Simulation summary

Formula	Symmetry	System	Functional	Remark	Fermi contact hyperfine constant of ⁷⁵As [MHz]	⁷⁵As anisotropic HFCC (A∥ − A_iso)/2 [MHz]
zinc blende GaAs	F-43m, cubic	Os_Ga center, charge 0, spin 1/2, about C3v symmetry, nucleus: As with 1 Os at 2.38 Å and 3 Ga at 2.46 to 2.49 Å, 2.38 Å from the atom with the most spin, mean of 3 alike	DD-PBE0 on HSE06 geometries	sensitive to the k-mesh; rough, as it's sensitive to the k-mesh; the isotropic part lacks core polarization	-9.42	-3.06